Calculated properties

formula	space group	case	theory	remark	result
4H-SiC	P63mc	B on Si's site next to Mg on Si's site, on the quasi-cubic site of Si and the quasi-cubic site of Si, net spin 1 μB at charge -2 and 0 μB at charge -3, in a metastable form at charge -3	DFT-r2SCAN	the pair isn't bound at some charges; such values missed their lab check	relaxation energy (charge -2, from the geometry of charge -3) 0.36 eV; Huang Rhys factor (charge -2, from the geometry of charge -3) 4.6; effective phonon energy (charge -2, along the -2/-3 configuration coordinate) 68 meV; relaxation energy (charge -3, from the geometry of charge -2) 0.40 eV; Huang Rhys factor (charge -3, from the geometry of charge -2) 4.9; effective phonon energy (charge -3, along the -2/-3 configuration coordinate) 75 meV
o-HfO2	Pca2_1	nitrogen-for-oxygen substitution (N_O), O site, CN = 3 (Hf), d_avg = 2.10 Å, M = 0 μB (q = +1), 1 μB (q = 0)	DFT-r2SCAN	a lower electronic state was found; such values missed their lab check	relaxation energy (charge +1, from the geometry of charge 0) 1.48 eV; relaxation energy (charge 0, from the geometry of charge +1) 4.05 eV
α-Al2O3	-	carbon-for-aluminum substitution (C_Al), M_tot = 1 μ_B at q = +2, M_tot = 0 μ_B at q = +1	DFT-r2SCAN	from an extrapolated curve; such values missed their lab check	relaxation energy (charge +2, from the geometry of charge +1) 0.78 eV; Huang Rhys factor (charge +2, from the geometry of charge +1) 12
Si	-	pair made of the lithium interstitial and substitutional gold (Li_i–Au_Si), M_tot = 3 μ_B at q = +1, M_tot = 2 μ_B at q = 0	DFT-HSE06	the spin is unsure; such values missed their lab check	relaxation energy (charge +1, from the geometry of charge 0) 0.09 eV; Huang Rhys factor (charge +1, from the geometry of charge 0) 3.9; effective phonon energy (charge +1, along the +1/0 configuration coordinate) 24 meV; relaxation energy (charge 0, from the geometry of charge +1) 0.10 eV; Huang Rhys factor (charge 0, from the geometry of charge +1) 3.9; effective phonon energy (charge 0, along the +1/0 configuration coordinate) 25 meV
alpha-quartz SiO2	P3221	C on Si's site next to interstitial F, net spin 1 μB at charge -2 and 0 μB at charge -3	DFT-HSE06	it has rearranged away from the named sites; the pair isn't bound at some charges; an unsure charge correction; from an extrapolated curve; such values missed their lab check	relaxation energy (charge -3, from the geometry of charge -2) 3.32 eV
Ge	-	pair made of substitutional carbon and substitutional carbon (C_Ge–C_Ge), total magnetic moment 0 μB for q = -2 and 1 μB for q = -3, metastable configuration at q = -2	DFT-HSE06	the pair isn't bound at some charges; such values missed their lab check	relaxation energy (charge -2, from the geometry of charge -3) 0.13 eV; Huang Rhys factor (charge -2, from the geometry of charge -3) 7.9; effective phonon energy (charge -2, along the -2/-3 configuration coordinate) 17 meV; relaxation energy (charge -3, from the geometry of charge -2) 0.15 eV; Huang Rhys factor (charge -3, from the geometry of charge -2) 8.3; effective phonon energy (charge -3, along the -2/-3 configuration coordinate) 18 meV
rutile GeO2	P4_2/mnm	nickel-for-germanium substitution (Ni_Ge), M_tot = 1 μ_B at q = -1, M_tot = 2 μ_B at q = -2	HISS	such values missed their lab check	relaxation energy (charge -1, from the geometry of charge -2) 1.16 eV; Huang Rhys factor (charge -1, from the geometry of charge -2) 15; effective phonon energy (charge -1, along the -1/-2 configuration coordinate) 70 meV; relaxation energy (charge -2, from the geometry of charge -1) 1.23 eV; Huang Rhys factor (charge -2, from the geometry of charge -1) 17; effective phonon energy (charge -2, along the -1/-2 configuration coordinate) 68 meV
wurtzite AlN	P63mc	Pd on Al's site, net spin 1 μB at charge +2 and 2 μB at charge +1	DD-r2SCAN	such values missed their lab check	relaxation energy (charge +2, from the geometry of charge +1) 0.57 eV; Huang Rhys factor (charge +2, from the geometry of charge +1) 8.1; effective phonon energy (charge +2, along the +2/+1 configuration coordinate) 58 meV; relaxation energy (charge +1, from the geometry of charge +2) 0.64 eV; Huang Rhys factor (charge +1, from the geometry of charge +2) 8.9; effective phonon energy (charge +1, along the +2/+1 configuration coordinate) 61 meV
β-Si3N4	-	pair made of a missing nitrogen atom and a hafnium-for-silicon substitution (v_N–Hf_Si), N site, CN = 3 (Si), d_avg = 1.73 Å, M = 1 μB (q = 0), 0 μB (q = -1)	HISS	such values missed their lab check	relaxation energy (charge 0, from the geometry of charge -1) 0.81 eV; Huang Rhys factor (charge 0, from the geometry of charge -1) 16; effective phonon energy (charge 0, along the 0/-1 configuration coordinate) 43 meV; relaxation energy (charge -1, from the geometry of charge 0) 0.83 eV; Huang Rhys factor (charge -1, from the geometry of charge 0) 16; effective phonon energy (charge -1, along the 0/-1 configuration coordinate) 44 meV
c-BN	-	titanium-for-boron substitution (Ti_B), M_tot = 1 μ_B at q = 0, M_tot = 2 μ_B at q = -1	DFT-r2SCAN	such values missed their lab check	relaxation energy (charge 0, from the geometry of charge -1) 0.43 eV; Huang Rhys factor (charge 0, from the geometry of charge -1) 4.2; effective phonon energy (charge 0, along the 0/-1 configuration coordinate) 85 meV; relaxation energy (charge -1, from the geometry of charge 0) 0.41 eV; Huang Rhys factor (charge -1, from the geometry of charge 0) 4.0; effective phonon energy (charge -1, along the 0/-1 configuration coordinate) 83 meV
rutile SnO2	P4_2/mnm	silver-for-tin substitution (Ag_Sn), M_tot = 2 μ_B at q = -1, M_tot = 1 μ_B at q = -2	DFT-HSE06	such values missed their lab check	relaxation energy (charge -1, from the geometry of charge -2) 0.85 eV; Huang Rhys factor (charge -1, from the geometry of charge -2) 15; effective phonon energy (charge -1, along the -1/-2 configuration coordinate) 49 meV; relaxation energy (charge -2, from the geometry of charge -1) 0.89 eV; Huang Rhys factor (charge -2, from the geometry of charge -1) 17; effective phonon energy (charge -2, along the -1/-2 configuration coordinate) 46 meV
ZnO	-	nickel-for-zinc substitution (Ni_Zn), M_tot = 3 μ_B at q = +1, M_tot = 2 μ_B at q = 0	DFT-r2SCAN	such values missed their lab check	relaxation energy (charge +1, from the geometry of charge 0) 0.64 eV; Huang Rhys factor (charge +1, from the geometry of charge 0) 14; effective phonon energy (charge +1, along the +1/0 configuration coordinate) 40 meV; relaxation energy (charge 0, from the geometry of charge +1) 0.68 eV; Huang Rhys factor (charge 0, from the geometry of charge +1) 15; effective phonon energy (charge 0, along the +1/0 configuration coordinate) 40 meV
monoclinic Ga2O3	-	pair made of a missing gallium atom and a nitrogen-for-oxygen substitution (v_Ga–N_O), mean bond lengths 1.84 Å to the 4 O neighbours of the Ga site and 1.87 Å to the 3 Ga neighbours of the O site, net magnetization 2 μB at charge 0 and 1 μB at charge -1	DFT-HSE06	one charge is never the lowest (negative U); such values missed their lab check	relaxation energy (charge 0, from the geometry of charge -1) 1.57 eV; Huang Rhys factor (charge 0, from the geometry of charge -1) 57; effective phonon energy (charge 0, along the 0/-1 configuration coordinate) 24 meV; relaxation energy (charge -1, from the geometry of charge 0) 1.63 eV; Huang Rhys factor (charge -1, from the geometry of charge 0) 51; effective phonon energy (charge -1, along the 0/-1 configuration coordinate) 28 meV
zinc-blende GaAs	F-43m	interstitial Fe, net spin 4 μB at charge +2 and 3 μB at charge +1, in a metastable form at charge +1	DD-r2SCAN	such values missed their lab check	relaxation energy (charge +2, from the geometry of charge +1) 0.16 eV; Huang Rhys factor (charge +2, from the geometry of charge +1) 9.8; effective phonon energy (charge +2, along the +2/+1 configuration coordinate) 15 meV; relaxation energy (charge +1, from the geometry of charge +2) 0.15 eV; Huang Rhys factor (charge +1, from the geometry of charge +2) 9.4; effective phonon energy (charge +1, along the +2/+1 configuration coordinate) 15 meV
sinoite (Si2N2O)	-	scandium-for-silicon substitution (Sc_Si), M_tot = 1 μ_B at q = 0, M_tot = 0 μ_B at q = -1	DFT-r2SCAN	from an extrapolated curve; such values missed their lab check	relaxation energy (charge 0, from the geometry of charge -1) 0.47 eV; Huang Rhys factor (charge 0, from the geometry of charge -1) 11
MgO	-	carbon-for-oxygen substitution (C_O), M_tot = 0 μ_B at q = +6, M_tot = 1 μ_B at q = +5	DFT-r2SCAN	it has rearranged away from the named sites; one charge is never the lowest (negative U); an unsure charge correction; one charge would lose its carrier to a band; from an extrapolated curve; such values missed their lab check	relaxation energy (charge +6, from the geometry of charge +5) 2.12 eV; Huang Rhys factor (charge +6, from the geometry of charge +5) 31